{"compound": "rhombohedral Ni3 Pd2 Pt1", "space_group": "R-3m, no. 166", "system": "constrained to the Co2PtNi3 lattice", "method": "MS-PBEl", "magnetic moment per atom [Bohr magnetons per atom]": 0.5}